Simulation summary

willemite-II silicon nitride, B_Si defect, on 1 of 12 sublattice sites
functional: LDA
net magnetic moment of the simulation cell (spin only): 0.992 Bohr magnetons
largest local spin magnetic moment μ_spin: 0.038 Bohr magnetons